Calculated properties

Compound; Symmetry; Functional; Lowest Γ-point phonon frequency excluding acoustic modes (imaginary reported as negative) [cm-1]
NbSi₂C₃; Imm2; SevenNet-l3i5 (machine-learned potential); 168.4